Relaxed structures from a DFT study of interstitial O near the interface of SiO2 on the polar faces of 4H-SiC

They can include metastable forms and reference structures, such as a clean host or a free molecule. Learned potentials proposed many of the starting structures, and made any amorphous part.

A periodic cell (C91H8O64Si120, charge +1, net moment 1 μB), relaxed in r2SCAN:
283
Lattice="11.0972 0 0 -0.4268 11.089 0 -0.8096 0.6209 25.9901" pbc="T T T"
Si 1.032 3.973 0.371
C 2.07 2.448 0.465
C 4.067 4.712 0.514
C 4.981 1.648 0.637
C 3.219 7.701 0.65
C 6.203 6.888 0.701
C 8.307 9.041 0.7
C 2.326 10.625 0.728
C 10.858 0.149 0.759
C 7.928 0.997 0.8
C 7.009 3.907 0.795
O 1.304 5.659 0.839
C 9.297 6.03 0.785
C 0.228 8.301 0.8
C 5.315 9.839 0.78
C 9.893 2.994 0.96
Si 3.712 2.933 1.205
Si 1.464 0.773 1.313
Si 5.759 5.173 1.316
Si 2.923 6.007 1.285
Si 7.913 7.331 1.347
Si 4.926 8.129 1.345
Si 7.033 10.31 1.295
Si 6.606 2.18 1.385
Si 8.691 4.336 1.437
Si 1.924 8.889 1.35
Si 10.01 9.524 1.376
Si 4.048 11.073 1.356
Si -0.157 6.619 1.456
Si 9.577 1.298 1.56
C -0.021 3.602 1.711
C 3.603 2.928 3.121
C 1.462 0.733 3.209
C 0.461 3.597 3.16
C 5.723 5.144 3.208
C 2.779 5.889 3.157
C 7.892 7.334 3.231
C 4.887 8.093 3.226
C 1.912 8.846 3.23
C 7.026 10.316 3.206
C 4.031 11.063 3.233
C 6.576 2.175 3.257
C 8.694 4.391 3.292
C -0.199 6.583 3.281
C 10.006 9.543 3.255
C 9.568 1.376 3.374
Si 2.282 4.139 3.743
Si 3.176 1.208 3.841
Si 6.164 0.446 3.875
Si 0.17 1.898 3.927
Si 8.277 2.65 3.918
Si 5.293 3.418 3.851
Si 10.394 4.875 3.914
Si 7.423 5.624 3.884
Si 4.466 6.37 3.867
Si 1.507 7.115 3.872
Si 9.591 7.828 3.892
Si 6.598 8.585 3.853
Si 3.615 9.337 3.874
Si 0.621 10.073 3.865
Si 8.712 10.747 3.929
C 3.176 1.194 5.744
C 5.295 3.406 5.745
C 2.302 4.14 5.677
C 4.449 6.364 5.749
C 6.588 8.58 5.746
C 6.165 0.435 5.762
C 0.189 1.917 5.793
C 8.285 2.653 5.787
C 10.428 4.876 5.779
C 7.43 5.62 5.764
C 1.487 7.102 5.751
C 9.586 7.826 5.77
C 3.607 9.325 5.762
C 0.62 10.062 5.761
C 8.716 10.764 5.798
Si 1.476 0.694 6.409
Si 9.568 1.411 6.403
Si 6.572 2.158 6.392
Si 3.59 2.916 6.374
Si 0.621 3.647 6.384
Si 8.714 4.383 6.395
Si 5.721 5.131 6.384
Si 2.748 5.858 6.376
Si -0.221 6.602 6.388
Si 7.863 7.348 6.382
Si 4.882 8.089 6.391
Si 1.905 8.828 6.397
Si 10.011 9.552 6.411
Si 7.007 10.293 6.416
Si 4.03 11.049 6.398
C 1.475 0.691 8.294
C 9.572 1.41 8.268
C 6.574 2.148 8.269
C 3.601 2.909 8.276
C 0.638 3.648 8.259
C 8.726 4.378 8.263
C 5.722 5.13 8.258
C 2.751 5.855 8.274
C -0.216 6.602 8.257
C 7.862 7.353 8.251
C 4.883 8.085 8.277
C 1.903 8.819 8.282
C 10.012 9.554 8.289
C 7.009 10.299 8.3
C 4.028 11.043 8.29
Si 9.16 6.134 8.847
Si 7.868 0.938 8.932
Si 4.874 1.675 8.947
Si 1.904 2.421 8.934
Si 10.035 3.125 8.866
Si 6.988 3.877 8.857
Si 4.027 4.627 8.927
Si 1.048 5.364 8.923
Si 6.162 6.851 8.906
Si 3.184 7.583 8.924
Si 0.196 8.321 8.918
Si 8.296 9.066 8.921
Si 5.303 9.805 8.938
Si 2.327 10.544 8.928
Si -0.667 11.285 8.923
C 10.051 3.112 10.724
C 6.984 3.865 10.704
C 9.162 6.136 10.691
C 7.877 0.94 10.839
C 1.906 2.426 10.838
C 4.035 4.626 10.832
C 1.05 5.359 10.83
C 6.166 6.847 10.799
C 3.191 7.583 10.828
C 0.194 8.312 10.804
C 8.297 9.063 10.811
C 5.308 9.802 10.838
C 2.325 10.541 10.813
C -0.668 11.291 10.812
C 4.877 1.669 10.874
Si 8.732 4.371 11.124
Si 1.472 0.692 11.428
Si 5.769 5.109 11.408
Si -0.257 6.578 11.418
Si 7.882 7.316 11.41
Si 1.897 8.816 11.437
Si 10.014 9.56 11.418
Si 9.586 1.442 11.473
Si 6.604 2.18 11.469
Si 3.599 2.918 11.515
Si 0.603 3.638 11.475
Si 2.764 5.86 11.471
Si 4.9 8.077 11.48
Si 7.021 10.296 11.459
Si 4.019 11.016 11.494
C 8.741 4.352 12.847
C 1.479 0.691 13.284
C 5.816 5.094 13.286
C -0.282 6.548 13.317
C 7.903 7.285 13.304
C 1.882 8.811 13.311
C 10.019 9.573 13.285
C 7.025 10.292 13.344
C 6.62 2.188 13.401
C 0.568 3.64 13.428
C 2.786 5.874 13.375
C 4.922 8.069 13.421
C 4.021 10.995 13.414
C 9.587 1.466 13.452
C 3.585 2.934 13.476
Si 7.638 5.452 13.82
Si 8.357 2.893 13.906
Si 10.197 4.807 13.875
Si 4.558 6.313 13.942
Si 1.424 7.087 13.918
Si 9.599 7.829 13.87
Si 0.621 10.058 13.907
Si 6.172 0.437 13.979
Si 3.166 1.16 13.984
Si 0.23 1.887 14.016
Si 5.35 3.425 13.981
Si 6.665 8.54 13.986
Si 8.732 10.79 13.955
Si 2.252 4.208 14.057
Si 3.562 9.23 14.052
C 8.719 4.422 15.171
H 1.264 7.16 15.365
O 9.544 7.959 15.5
O 6.064 0.417 15.594
O 2.964 1.037 15.617
O 5.518 3.636 15.613
O 4.803 6.179 15.571
O 6.994 8.575 15.62
O 0.678 10.222 15.554
O 8.738 10.531 15.588
O 0.44 1.67 15.677
O 2.013 4.488 15.674
O 3.346 8.954 15.671
Si 1.54 0.552 16.248
Si 8.493 9.019 16.157
H 8.698 4.463 16.257
Si 5.204 4.929 16.538
H 10.425 1.743 17.095
Si 2.42 5.144 17.107
O 2.458 6.759 17.107
Si 3.105 8.25 17.129
Si 6.245 0.725 17.153
O 7.468 1.767 17.309
O 3.901 4.586 17.431
O 6.301 5.296 17.663
O 8.772 8.958 17.724
O 4.91 1.428 17.759
O 4.564 8.175 17.811
O 6.115 10.389 17.879
O 1.225 11.499 17.852
O 10.037 1.506 17.951
O 2.12 9.109 18.086
O 1.52 4.581 18.329
Si 8.627 2.131 18.374
O 8.742 3.753 18.506
O 8.981 6.461 18.689
Si 5.609 9.056 18.658
Si 8.419 7.965 18.946
Si 1.505 10.323 18.961
Si 4.601 2.207 19.148
O 6.807 8.051 19.071
O 3.038 2.593 19.268
Si 5.918 5.037 19.258
O 5.535 3.476 19.402
Si 8.733 5.055 19.47
Si 1.923 3.688 19.63
O 0.115 9.978 19.704
O 8.189 1.425 19.768
H 4.868 5.922 19.751
O 4.893 9.556 20.008
O 7.267 5.221 20.14
O 0.575 2.955 20.154
O 2.54 10.681 20.179
O 5.013 1.168 20.311
O 9.094 8.534 20.29
O 9.836 4.823 20.628
Si 4.089 10.771 20.68
Si -0.975 9.644 20.844
O 2.472 4.642 20.86
Si -0.47 3.549 21.247
Si 8.71 1.13 21.26
O 9.276 10.938 21.318
O 9.584 2.424 21.718
O 1.056 6.67 21.769
O -0.242 8.975 22.142
O 7.4 0.901 22.206
Si 1.675 5.215 22.15
O 4.528 10.686 22.247
O 0.458 4.16 22.448
Si 0.169 7.563 22.781
Si 5.659 11.537 23.05
O 9.921 6.689 23.148
O 2.537 5.492 23.507
O 5.324 1.648 23.795
O 8.415 4.418 24.139
O 1.092 7.779 24.128
O 2.755 1.505 24.302
O 4.112 3.72 24.275
Si 9.413 5.714 24.315
O 5.11 6.011 24.305
O 3.919 8.171 24.29
O 6.707 8.258 24.293
O 2.265 10.039 24.284
O 8.724 10.422 24.338
O 6.163 10.665 24.313
O 0.001 11.38 24.317
O 9.705 2.109 24.352
Si 3.704 5.212 24.594
Si 4.158 2.204 24.734
Si 5.336 7.537 24.819
Si 2.404 8.514 24.768
Si 7.334 9.702 24.835
Si 10.048 0.608 24.88
O -0.361 4.959 24.919
Si 1.512 11.323 24.864
Si 8.694 3.125 25.117
O 8.689 6.753 25.34
O 7.403 2.111 25.414
H 1.501 2.812 25.416
H 6.241 4.519 25.691
H -0.617 8.873 25.695
H 4.482 10.454 25.677

A periodic cell (C91H8O64Si120, charge +1, net moment 1 μB), relaxed in r2SCAN:
283
Lattice="11.0972 0 0 -0.4268 11.089 0 -0.8096 0.6209 25.9901" pbc="T T T"
C 4.036 4.657 0.544
C 10.838 0.151 0.656
C 7.96 1.083 0.712
C 4.946 1.646 0.653
C 9.207 6.018 0.723
C 6.157 6.87 0.699
C 3.135 7.619 0.66
C 8.264 9.037 0.685
C 2.299 10.591 0.734
C 1.908 2.478 0.784
C 7.049 3.916 0.814
C 0.205 8.28 0.776
C 5.291 9.827 0.758
C 10.133 3.178 0.979
O 1.102 5.391 1.057
Si 1.441 0.71 1.342
Si 3.66 2.914 1.27
Si 5.749 5.152 1.328
Si 2.82 5.893 1.302
Si 7.869 7.327 1.331
Si 4.881 8.098 1.34
Si 9.978 9.525 1.34
Si 7.028 10.339 1.259
Si 9.655 1.407 1.449
Si 6.603 2.198 1.371
Si -0.218 6.595 1.397
Si 1.893 8.855 1.36
Si 4.026 11.06 1.355
Si 0.706 3.665 1.535
Si 8.737 4.357 1.474
C 1.467 0.702 3.234
C 3.643 2.922 3.19
C 5.743 5.137 3.222
C 2.794 5.875 3.192
C -0.227 6.593 3.249
C 7.889 7.335 3.218
C 4.89 8.098 3.22
C 1.908 8.834 3.236
C 10.009 9.554 3.227
C 7.04 10.338 3.178
C 4.037 11.055 3.235
C 9.61 1.416 3.301
C 6.605 2.174 3.25
C 0.676 3.67 3.349
C 8.745 4.385 3.318
Si 6.606 8.598 3.835
Si 6.176 0.449 3.867
Si 3.191 1.199 3.863
Si 0.218 1.92 3.928
Si 8.308 2.648 3.91
Si 5.331 3.408 3.875
Si 2.394 4.154 3.901
Si 10.453 4.881 3.935
Si 7.448 5.623 3.889
Si 4.485 6.376 3.872
Si 1.502 7.104 3.866
Si 9.587 7.838 3.877
Si 3.616 9.331 3.876
Si 0.621 10.061 3.877
Si 8.734 10.782 3.887
C 6.604 8.589 5.734
C 6.178 0.437 5.757
C 3.192 1.195 5.764
C 0.211 1.923 5.798
C 8.311 2.651 5.783
C 5.33 3.403 5.766
C 2.371 4.151 5.782
C 10.457 4.88 5.795
C 7.453 5.623 5.768
C 4.473 6.371 5.759
C 1.498 7.095 5.753
C 9.598 7.833 5.761
C 3.618 9.325 5.766
C 0.63 10.057 5.769
C 8.736 10.78 5.77
Si 1.491 0.692 6.417
Si 9.591 1.416 6.402
Si 6.6 2.155 6.399
Si 3.633 2.909 6.42
Si 0.655 3.652 6.408
Si 8.738 4.383 6.397
Si 5.744 5.134 6.394
Si 2.779 5.874 6.414
Si -0.208 6.608 6.395
Si 7.878 7.354 6.379
Si 4.901 8.095 6.393
Si 1.915 8.825 6.4
Si 10.02 9.558 6.405
Si 7.028 10.301 6.404
Si 4.047 11.047 6.405
C 7.875 7.356 8.25
C 1.489 0.692 8.301
C 9.59 1.411 8.27
C 6.594 2.146 8.276
C 3.627 2.904 8.308
C 0.655 3.649 8.278
C 8.742 4.377 8.266
C 5.739 5.132 8.268
C 2.77 5.868 8.302
C -0.203 6.606 8.263
C 4.9 8.089 8.281
C 1.917 8.82 8.287
C 10.022 9.558 8.287
C 7.027 10.302 8.293
C 4.046 11.042 8.297
Si 9.172 6.135 8.849
Si 7.887 0.937 8.936
Si 1.921 2.421 8.948
Si 10.05 3.126 8.874
Si 7.004 3.877 8.864
Si 4.045 4.629 8.945
Si 1.063 5.369 8.935
Si 6.177 6.854 8.912
Si 3.2 7.591 8.939
Si 0.208 8.325 8.92
Si 8.309 9.069 8.921
Si 5.322 9.807 8.94
Si 2.342 10.545 8.932
Si -0.653 11.287 8.927
Si 4.896 1.67 8.964
C 10.061 3.112 10.732
C 6.995 3.865 10.711
C 9.171 6.137 10.695
C 7.89 0.94 10.843
C 4.047 4.627 10.847
C 1.061 5.362 10.84
C 6.176 6.848 10.805
C 3.203 7.588 10.84
C 0.203 8.315 10.807
C 8.306 9.063 10.812
C 5.32 9.803 10.841
C 2.335 10.542 10.816
C -0.658 11.292 10.816
C 4.891 1.667 10.886
C 1.917 2.427 10.85
Si 8.742 4.372 11.13
Si 1.482 0.692 11.434
Si 5.782 5.11 11.417
Si -0.248 6.58 11.422
Si 7.892 7.317 11.414
Si 1.905 8.818 11.442
Si 10.023 9.561 11.42
Si 9.598 1.443 11.479
Si 6.617 2.179 11.477
Si 3.611 2.916 11.526
Si 0.613 3.639 11.482
Si 2.774 5.863 11.481
Si 4.912 8.079 11.489
Si 7.031 10.296 11.463
Si 4.029 11.014 11.498
C 8.748 4.353 12.853
C 1.485 0.69 13.29
C 5.825 5.093 13.296
C -0.277 6.549 13.321
C 7.91 7.286 13.308
C 1.885 8.811 13.314
C 10.024 9.574 13.287
C 7.03 10.293 13.348
C 6.629 2.187 13.409
C 0.575 3.64 13.433
C 2.793 5.874 13.386
C 4.928 8.069 13.43
C 4.023 10.992 13.412
C 9.594 1.467 13.456
C 3.592 2.931 13.486
Si 7.646 5.453 13.828
Si 8.365 2.893 13.913
Si 10.205 4.808 13.88
Si 1.428 7.088 13.922
Si 9.605 7.83 13.874
Si 0.625 10.058 13.911
Si 6.171 0.434 13.978
Si 3.171 1.156 13.993
Si 0.237 1.887 14.02
Si 5.357 3.423 13.989
Si 4.565 6.312 13.953
Si 6.671 8.54 13.99
Si 8.737 10.793 13.956
Si 2.258 4.206 14.065
Si 3.563 9.23 14.054
C 8.729 4.423 15.178
H 1.26 7.164 15.367
O 9.55 7.963 15.504
O 6.02 0.407 15.588
O 2.966 1.026 15.626
O 5.518 3.63 15.621
O 4.809 6.173 15.582
O 7 8.575 15.622
O 0.673 10.219 15.558
O 8.741 10.535 15.589
O 0.447 1.672 15.681
O 2.011 4.478 15.682
O 3.328 8.957 15.671
Si 8.497 9.024 16.157
Si 1.538 0.546 16.255
H 8.709 4.464 16.263
Si 5.201 4.92 16.549
Si 6.232 0.719 17.142
H 10.431 1.762 17.081
Si 2.416 5.137 17.114
O 2.446 6.75 17.099
Si 3.079 8.246 17.124
O 7.458 1.765 17.245
O 3.896 4.579 17.44
O 6.293 5.272 17.681
O 8.77 8.965 17.726
O 4.912 1.414 17.791
O 4.541 8.17 17.794
O 10.025 1.504 17.922
O 6.114 10.378 17.853
O 1.209 11.486 17.86
O 2.079 9.088 18.084
Si 8.602 2.103 18.335
O 1.519 4.591 18.344
O 8.709 3.721 18.516
O 8.948 6.448 18.636
Si 5.595 9.049 18.627
Si 8.397 7.95 18.923
O 6.786 8.037 19.039
Si 1.464 10.299 18.966
Si 4.589 2.191 19.177
O 3.033 2.606 19.279
Si 5.911 5.013 19.276
O 5.541 3.449 19.436
Si 8.718 5.052 19.44
Si 1.909 3.689 19.643
O 8.13 1.322 19.679
O 0.068 9.973 19.714
H 4.854 5.891 19.769
O 4.874 9.55 19.971
O 0.558 2.938 20.129
O 7.267 5.221 20.143
O 2.5 10.633 20.189
O 9.059 8.499 20.282
O 4.946 1.145 20.351
O 9.86 4.862 20.566
Si 4.051 10.728 20.677
Si 10.067 9.623 20.846
O 2.413 4.625 20.906
Si 8.628 1.1 21.192
Si -0.516 3.546 21.18
O 9.198 10.911 21.32
O 9.478 2.445 21.543
O 0.96 6.616 21.829
O 7.275 0.936 22.102
O -0.31 8.943 22.146
Si 1.589 5.164 22.197
O 4.505 10.581 22.236
O 0.364 4.1 22.45
Si 0.067 7.532 22.815
Si 5.606 11.49 23.014
O 9.807 6.689 23.203
O 8.215 4.305 23.517
O 2.433 5.412 23.569
O 5.183 1.528 23.779
O 9.239 1.6 23.885
Si 9.103 5.594 24.148
O 0.999 7.767 24.152
O 4.132 3.694 24.265
O 5.019 5.988 24.31
O 3.836 8.15 24.299
O 6.595 8.242 24.261
O 2.206 10.029 24.307
O 6.263 10.704 24.263
O -0.037 11.386 24.261
O 2.644 1.555 24.367
Si 8.439 2.908 24.434
O 8.801 10.105 24.352
Si 3.637 5.156 24.623
Si 4.093 2.185 24.747
Si 5.251 7.507 24.822
Si 2.323 8.491 24.779
Si 7.309 9.622 24.814
Si 9.54 11.531 24.757
Si 1.452 11.323 24.872
O -0.814 4.799 24.982
O 7.205 2.217 25.29
O 8.254 6.442 25.271
C 9.542 3.755 25.547
H 1.008 3.163 25.683
H 6.288 4.541 25.711
H -0.618 8.88 25.671
H 4.445 10.449 25.654

A periodic cell (C91H8O64Si120), relaxed in r2SCAN:
283
Lattice="11.0972 0 0 -0.4268 11.089 0 -0.8096 0.6209 25.9901" pbc="T T T"
C 4.047 4.615 0.278
Si 2.5 5.769 0.312
C 3.164 7.628 0.4
C 4.947 1.666 0.644
C 8.01 1.089 0.705
C 6.194 6.862 0.661
C 8.309 9.034 0.7
C 2.341 10.571 0.75
C 10.878 0.105 0.779
C 1.876 2.405 0.798
C 10.093 3.096 0.834
C 7.051 3.916 0.753
C 9.331 6.053 0.833
C 0.196 8.262 0.845
C 5.319 9.824 0.757
Si 3.62 2.936 1.185
Si 5.709 5.145 1.229
Si 7.057 10.334 1.246
Si 6.618 2.2 1.33
Si 7.908 7.312 1.329
Si 4.869 8.061 1.262
Si 1.923 8.787 1.275
Si 1.474 0.664 1.397
Si 8.771 4.33 1.386
Si 10.002 9.494 1.401
Si 4.052 11.057 1.353
Si 9.668 1.382 1.504
Si 0.667 3.626 1.536
Si -0.156 6.594 1.624
C 1.345 5.426 1.679
O 3.439 6.021 2.731
C 2.104 5.657 3.034
C 6.577 2.158 3.223
C 3.59 2.943 3.151
C 5.797 5.104 3.164
C 7.848 7.331 3.223
C 4.914 8.126 3.177
C 1.906 8.756 3.206
C 7.035 10.331 3.175
C 4.023 11.039 3.234
C 1.46 0.651 3.277
C 9.568 1.366 3.339
C 8.732 4.345 3.267
C 9.986 9.524 3.282
C 0.514 3.499 3.385
C 10.722 6.609 3.437
Si 6.16 0.435 3.849
Si 5.293 3.408 3.83
Si 7.463 5.59 3.844
Si 4.632 6.4 3.788
Si 6.593 8.606 3.807
Si 3.175 1.186 3.851
Si 8.278 2.627 3.892
Si 2.203 4.008 3.91
Si 1.323 7.1 3.94
Si 9.496 7.838 3.947
Si 3.597 9.293 3.85
Si 0.619 10.005 3.879
Si 8.707 10.752 3.903
Si 0.153 1.823 3.974
Si 10.394 4.823 3.961
C 6.15 0.417 5.748
C 5.289 3.381 5.739
C 7.423 5.598 5.747
C 4.426 6.34 5.679
C 6.564 8.569 5.724
C 3.163 1.172 5.761
C 0.168 1.866 5.839
C 8.275 2.63 5.778
C 2.31 4.103 5.784
C 10.411 4.841 5.826
C 1.454 7.079 5.8
C 9.536 7.824 5.82
C 3.582 9.3 5.753
C 0.603 10.018 5.782
C 8.698 10.754 5.789
Si 1.463 0.655 6.421
Si 9.546 1.386 6.412
Si 6.562 2.137 6.379
Si 3.595 2.883 6.405
Si 0.602 3.608 6.421
Si 8.694 4.357 6.398
Si 5.707 5.107 6.353
Si 2.735 5.839 6.375
Si -0.262 6.582 6.409
Si 7.827 7.332 6.383
Si 4.859 8.07 6.359
Si 1.886 8.801 6.412
Si 9.984 9.538 6.422
Si 6.99 10.277 6.398
Si 4.017 11.024 6.387
C 5.698 5.114 8.241
C 1.46 0.666 8.31
C 9.546 1.39 8.281
C 6.555 2.127 8.265
C 3.593 2.881 8.3
C 0.615 3.623 8.289
C 8.698 4.357 8.272
C 2.738 5.842 8.279
C -0.244 6.584 8.277
C 7.829 7.333 8.257
C 4.861 8.06 8.26
C 1.885 8.8 8.297
C 9.989 9.542 8.303
C 6.989 10.279 8.293
C 4.012 11.019 8.288
Si 6.962 3.858 8.85
Si 9.13 6.115 8.85
Si 7.845 0.917 8.93
Si 4.861 1.648 8.949
Si 1.887 2.398 8.942
Si 10.008 3.105 8.875
Si 4.009 4.609 8.924
Si 1.028 5.347 8.924
Si 6.135 6.831 8.899
Si 3.165 7.565 8.923
Si 0.173 8.305 8.922
Si 8.271 9.048 8.918
Si 5.284 9.781 8.925
Si 2.312 10.523 8.932
Si -0.688 11.269 8.929
C 10.022 3.097 10.733
C 6.956 3.85 10.701
C 9.134 6.121 10.697
C 7.851 0.923 10.84
C 1.884 2.41 10.844
C 4.013 4.611 10.831
C 1.028 5.346 10.832
C 6.138 6.83 10.797
C 3.169 7.569 10.829
C 0.169 8.299 10.81
C 8.271 9.047 10.812
C 5.285 9.783 10.831
C 2.305 10.526 10.818
C -0.692 11.278 10.819
C 4.857 1.649 10.877
Si 8.703 4.356 11.123
Si 1.449 0.677 11.426
Si 5.744 5.094 11.406
Si -0.283 6.564 11.415
Si 7.854 7.301 11.407
Si 1.873 8.801 11.434
Si 9.989 9.546 11.417
Si 9.56 1.427 11.472
Si 6.58 2.165 11.467
Si 3.579 2.902 11.508
Si 0.579 3.624 11.47
Si 2.741 5.847 11.465
Si 4.876 8.061 11.475
Si 6.995 10.279 11.454
Si 4 10.998 11.491
C 8.711 4.34 12.847
C 1.454 0.68 13.28
C 5.79 5.083 13.286
C -0.31 6.536 13.318
C 7.875 7.273 13.304
C 1.855 8.799 13.307
C 9.993 9.561 13.286
C 6.998 10.28 13.341
C 6.595 2.179 13.4
C 0.54 3.629 13.419
C 2.76 5.863 13.368
C 4.894 8.057 13.418
C 3.999 10.982 13.411
C 9.559 1.455 13.45
C 3.561 2.924 13.466
Si 7.61 5.441 13.821
Si 8.33 2.881 13.905
Si 10.17 4.795 13.871
Si 4.529 6.302 13.937
Si 1.397 7.075 13.911
Si 9.571 7.817 13.87
Si 0.596 10.048 13.903
Si 8.705 10.78 13.949
Si 6.149 0.428 13.975
Si 3.144 1.151 13.967
Si 0.203 1.878 14.006
Si 5.322 3.415 13.978
Si 2.226 4.197 14.042
Si 6.636 8.529 13.981
Si 3.533 9.219 14.043
C 8.694 4.409 15.172
H 1.238 7.15 15.358
O 9.511 7.95 15.501
O 0.655 10.222 15.55
O 6.056 0.423 15.591
O 2.948 1.04 15.598
O 5.477 3.626 15.612
O 4.762 6.168 15.568
O 6.96 8.568 15.615
O 8.707 10.524 15.582
O 0.415 1.671 15.667
O 1.978 4.485 15.654
O 3.303 8.946 15.66
Si 8.457 9.013 16.15
Si 1.523 0.559 16.226
H 8.677 4.451 16.258
Si 5.155 4.918 16.537
H 10.388 1.754 17.104
Si 2.366 5.136 17.091
O 2.406 6.753 17.108
Si 3.06 8.244 17.118
Si 6.218 0.741 17.151
O 7.439 1.782 17.328
O 3.846 4.582 17.425
O 4.876 1.449 17.73
O 6.25 5.28 17.664
O 8.72 8.966 17.717
O 1.664 0.438 17.822
O 4.531 8.163 17.772
O 6.07 10.4 17.876
O 10.003 1.53 17.963
O 2.087 9.117 18.073
O 1.438 4.549 18.278
Si 8.599 2.167 18.39
O 8.722 3.791 18.503
Si 5.552 9.057 18.633
O 8.927 6.494 18.719
Si 1.461 10.342 18.929
Si 8.362 7.997 18.955
Si 4.523 2.208 19.121
O 6.75 8.062 19.066
O 2.95 2.557 19.207
Si 5.859 5.035 19.261
O 5.437 3.486 19.411
Si 8.688 5.079 19.488
Si 1.849 3.664 19.586
O 0.008 10.059 19.56
H 4.824 5.944 19.741
O 8.152 1.5 19.797
O 4.792 9.544 19.957
O 7.21 5.206 20.139
O 0.499 2.985 20.173
O 2.46 10.668 20.188
O 4.93 1.161 20.275
O 9.018 8.619 20.28
O 9.79 4.875 20.646
Si 4.027 10.764 20.661
O 2.467 4.621 20.763
Si 10.079 9.735 20.763
Si 8.667 1.2 21.295
Si -0.508 3.619 21.291
O 9.251 11.018 21.301
O 1.137 6.705 21.614
O 9.53 2.501 21.764
O -0.148 9.079 21.956
Si 1.726 5.255 22.058
O 7.347 0.956 22.224
O 4.534 10.663 22.196
O 0.477 4.254 22.436
Si 0.357 7.714 22.617
Si 5.643 11.472 23.071
O -0.916 6.908 23.226
O 2.691 5.478 23.336
O 1.43 8.074 23.765
O 5.23 1.419 23.954
O 4.331 3.665 24.101
O 9.281 4.523 24.179
O 5.165 6.032 24.214
O 4.134 8.33 24.189
O 6.227 10.538 24.238
O 6.87 8.16 24.331
O 2.546 10.309 24.272
O 8.78 10.382 24.337
O 0.059 11.214 24.337
O 2.598 1.726 24.4
O 9.892 2.045 24.351
Si 3.818 5.127 24.451
Si 10.031 5.959 24.523
Si 2.622 8.736 24.612
Si 4.113 2.225 24.753
Si 5.426 7.528 24.78
Si 7.411 9.641 24.834
Si 1.55 11.401 24.898
Si 9.699 11.624 24.905
Si 8.978 3.182 25.077
O 0.466 5.898 25.162
O 7.568 2.221 25.305
O 8.918 6.757 25.423
H 0.922 3.059 25.7
H 6.301 4.489 25.651
H -0.703 8.763 25.749
H 4.49 10.502 25.657
